Computed values

| Formula | Space group | Method | Result |
|---|---|---|---|
| KZnSb | #194 | r²SCAN+rVV10 with independent particles and HSE06's gap, where absorption reaches 1 per μm | photon energy at α = 1 × 10⁴ cm⁻¹ 1.44 eV |
| Cs2Li2ZrTe4 | C2/m | r²SCAN | density ρ 4.79 g/cm³; decomposition energy (negative if stable) 19 meV atom⁻¹; crystal binding energy relative to isolated atoms 3.38 eV atom⁻¹ |